First-principles data

AlNi3 (space group Pm-3m), random substitution of aluminum by nickel, orientational average without atomic motion, starting from ferromagnetic order, defects on 48% of aluminum positions or 12.0 out of 100 sites in the crystal / LDA + Kubo-Greenwood on PBEsol geometries (remark: spin-orbit coupling, which is left out, would probably raise it; any ferromagnetism of this host is weak, and may not be real) / ρ_0↑ (↑ = spin parallel to the starting moments): 50 uOhm cm / ρ_0↓ (↓ = spin antiparallel to the starting moments): 62 uOhm cm
AlOs (space group Pm-3m), atomic site-swapping disorder, long-range order 0.75, with 1 for full order and 0 for random, initialized ferromagnetically, frozen ions, averaged over crystal directions / PBEsol + Kubo-Greenwood (remark: not checked against measurements; spin-orbit coupling, which is left out, would probably raise it; relaxed without spin) / ρ_0↑ (↑ = spin parallel to the starting moments): 290 uOhm cm / ρ_0↓ (↓ = spin antiparallel to the starting moments): 290 uOhm cm